crystal  symmetry  case  functional  remark  theoretical band gap [eV]  measured
ordered In0.5Al0.5P0.5As0.5  Pmm2  -  hybrid DFT (HSE06)  -  1.83  -
B3GaAs4  P3m1  lattice parameters set to B3GaP4 values  hybrid DFT (HSE06)  -  0.00  -
CaMo2O4  I4_1/amd  +3.6% uniaxial strain parallel to [100]  DFT (r2SCAN)  -  0.77  -
α-B  R-3m  -1.2% biaxial strain in the (0001) plane  hybrid DFT (HSE06)  -  1.86  unstrained B (phase not stated): band gap = 1.55 eV (298 K)
Sn2Hg4Se5Te  P3m1  -  DFT (LDA)  -  0.00  -
TiNbRu3Ga  Amm2  +3% uniaxial strain parallel to [001]  HSEsol  -  0.00  -
Ti3MnFe2  P4/mmm  -  DFT (r2SCAN)  -  0.00  -
Li3TaSe2Te2  Cmm2  [010] axis strained by +1.5%, remaining dimensions unchanged  DD-r2SCANH  -  3.82  -
Co2AlGe  P4/mmm  -  hybrid DFT (HSE06)  -  0.00  -
Al4Sb3As  R-3m  -  hybrid DFT (HSE06)  -  0.00  -
SnHg2TeSSe  P2_1  -  DFT (r2SCAN)  -  1.44  -
LiCuSc2Se4  I-42m  shear strain of +5.4% between the [100] and [001] directions  r2SCAN0  -  3.48  -
CdAs2  I4_122  -  DFT (LDA)  -  0.26  band gap = 1.0 eV (298 K)
ordered HgSi0.5Ge0.5P0.5As1.5  P1  -  DFT (r2SCAN)  doubtful: the gap is so narrow that the bands may be crossed or inverted  0.04  -
MgV2S4  C2/m  -  DFT (PBEsol)  -  0.00  -
LiHg2AlSe4  I-4  +1% biaxial strain in the (110) plane  LC-ωPBE+SOC  -  6.08  -
Na2MgCl4  Cmmm  -  evGW0@r2SCAN  -  8.72  -
CdSb2  I4_122  +0.75% isotropic strain within the (110) plane  SG4  -  0.00  -
CaLaRu2Sn2  P4mm  -  HSE12s  -  0.00  -
YAl2N3  Imm2  -  HSEsol  -  2.89  -
CaPb2SnTe4  P2/m  -  r2SCAN+SOC  doubtful: the gap is so narrow that the bands may be crossed or inverted  0.14  -
ordered Mg0.75Hg0.25S  Cmmm  shear strain of +5.4% between the [100] and [010] directions  vdW-DF3-opt1  doubtful: the gap is so narrow that the bands may be crossed or inverted  0.09  -
Li3NbO4  I4/mmm  at p = 4.5 GPa  TASK  -  2.06  -
SiO2  Pnma  -  r2SCAN+rVV10  -  7.01  SiO2 (phase not stated): band gap = 9.0 eV (300 K)